ordered Ni2Ge0.5Si0.5 (space group No. 31), (100) face, 7.5 Å thick
functional: DFT-PBEsol
density of electronic states g(E) within roughly 0.2 eV on either side of the Fermi level: 0.666 states/eV per atom